First-principles data

Task: estimate the r²SCAN+U result for Mn3(P2O7)2 (P-1, triclinic).
Answer: elastic stiffness C24 26.6 GPa, elastic stiffness C25 5.9 GPa, elastic stiffness C26 22.8 GPa, elastic stiffness C34 50.3 GPa, elastic stiffness C35 0.0 GPa and elastic stiffness C36 6.3 GPa

Task: estimate the r²SCAN+U shifted to the HSE06 gap result for Li2CrCl4 (C2/m, monoclinic).
Answer: lowest photon energy with direct absorption coefficient α_dir ≥ 1 μm⁻¹ 3.35 eV, calculated absorption onset relative to the band gap 0.08 eV, lowest photon energy with direct absorption coefficient α_dir ≥ 10 μm⁻¹ 6.32 eV, direct absorption coefficient at 589 nm 0.00 per μm and ideal solar cell efficiency for a 0.5 μm thick absorber with direct absorption only 1.4 %